GGA-PBEsol gives HfCo6Zn5 [Cmmm] a formation energy of -0.09 eV atom⁻¹.
GGA-PBEsol gives Ba2Nb5O9 [P4/mmm] a density of states N(E) averaged over approximately EF ± 0.4 eV of 0.215 states/eV per atom.